Simulation summary

- Sn2TeSe6 in C2/m: vdW-DF-cx (remark: doubtful: it includes the strain energy of another functional's geometry) formation energy -0.24 eV per atom
- MgHfAg4 in Cmmm: OFR2 formation energy -0.11 eV per atom
- Sr3Ti2GeO9 in P-3m1: HSE06 hybrid DFT formation energy -2.96 eV per atom
- WTaCu2 in P-6m2: DFT (PBEsol) formation energy 0.35 eV per atom
- NaLa2TaS3O3 in Pc: DFT-LDA (remark: doubtful: it includes the strain energy of another functional's geometry) formation energy -2.54 eV per atom
- BaLaPd6Au4 in Immm: WC formation energy -0.54 eV per atom
- ZnCd2Hg3Te6 in P3m1: DFT (PBEsol) formation energy -0.26 eV per atom
- V3Pd4 in P6/mmm: vdW-DF-cx formation energy -0.18 eV per atom
- MnRu2Al in R-3m: AM05 (remark: doubtful: it includes the strain energy of another functional's geometry) formation energy -0.34 eV per atom
- BaSrHgSb2 in Cmc2_1: r²SCAN+D4 formation energy -1.01 eV per atom
- NbNi2 in P6/mmm: MACE-MPA-0 (machine-learned potential) formation energy -0.19 eV per atom
- Mo10AlSn in C2/m: r2SCAN meta-GGA formation energy 0.08 eV per atom
- Hg3ZnSeS2Te in Cm: PET-OMAD-S (machine-learned potential) formation energy -0.27 eV per atom
- La3YLu2Se3S3 in Cm: r2SCAN meta-GGA formation energy -2.21 eV per atom
- SrYAl4 in I-4m2: r2SCAN meta-GGA formation energy -0.32 eV per atom
- YCoH6 in R-3m: DFT (PBEsol) formation energy -0.43 eV per atom
- Ag2GaBSeS3 in P1: DFT (PBEsol) formation energy -0.37 eV per atom
- InAlGa2O6 in Cm: rMS-RPBEl formation energy -1.90 eV per atom
- ScAgSn in P6_3mc: WC (remark: doubtful: it includes the strain energy of another functional's geometry) formation energy -0.54 eV per atom
- Cs2CdCl3I in I4mm: r2SCAN meta-GGA formation energy -1.83 eV per atom
- HfPtCu4 in F-43m: DFT-LDA formation energy -0.43 eV per atom
- LiGeTaO5 in C2/c: r²SCAN+D3(BJ)-ATM (remark: doubtful: it includes the strain energy of another functional's geometry) formation energy -2.51 eV per atom
- YNi2Cu4 in I4/mmm: r2SCAN meta-GGA formation energy -0.14 eV per atom
- Ga3AlN2P2 in R3m: PET-OMat-S (machine-learned potential) formation energy -0.31 eV per atom